DFT results

Calculations on interstitial O atom in the vicinity of the a-Hf0.5Zr0.5O2/a-SiO2 interface (4.0 Å into amorphous Hf0.5Zr0.5O2 from interface 1, bonded to 3 Hf + 1 O at charge +2 and to 1 Hf + 1 Si at charge -2) with HSE06 hybrid DFT (remark: one site in one model; the glass itself may hold the carrier; includes a wider rearrangement of the stack; the defect moves or rebonds away from this site; not converged with the cell's size; this method missed its lab check) yield a (+2/0) charge transition level above the a-Hf0.5Zr0.5O2 VBM of 0.40 eV, a depth of the (+2/0) defect level below the conduction band edge of amorphous Hf0.5Zr0.5O2 of 4.91 eV, a (+2/0) charge transition level above the a-SiO2 VBM of 1.16 eV and a depth of the (+2/0) defect level below the conduction band edge of amorphous SiO2 of 6.32 eV.